{"formula": "regular-density glassy SiO2 (structure created by bond switching)", "case": "reaction Si-O + HBr → Si-Br + H-O of one molecule with one Si-O bond, one site chosen for a low-lying TS, d(Si–O) = 1.62 Å, ∠Si–O–Si = 122°, 4 O on the attacked Si, 2 Si on the leaving O", "xc": "r2SCAN+rVV10", "remark": "not checked against measurements; the glass is a bond-switching model", "E(pre-reaction complex) − E(empty glass) − E(free molecule) [eV]": 0.14}